## Ag2CdSnTe3Se (space group Cm)
HSE06 hybrid DFT results
volume per atom: 32.5 Å^3/atom

## ordered Ta0.75Nb0.25Ni2Cu (space group Fmm2)
DFT (PBEsol) results
volume per atom: 12.2 Å^3/atom

## ordered Fr4Hf0.5Zr0.5Te4 (space group Amm2)
r2SCAN meta-GGA results
volume per atom: 54.1 Å^3/atom

## BiIn3Sb2Te9 (space group Cm)
r²SCAN+D3(BJ) results
volume per atom: 32.5 Å^3/atom

## TaAlCu4 (space group F-43m)
r2SCAN meta-GGA results
volume per atom: 13.1 Å^3/atom

## Lu3ScH4O4Se4 (space group Cm)
MACE-MPA-0+D3(BJ) (machine-learned potential) results
volume per atom: 15.0 Å^3/atom

## NbW2Rh3Al6 (space group Cmmm)
HSE06 hybrid DFT results
volume per atom: 14.4 Å^3/atom

## Ti2Zn5Si (space group Pbam)
DFT (PBEsol) results
volume per atom: 14.0 Å^3/atom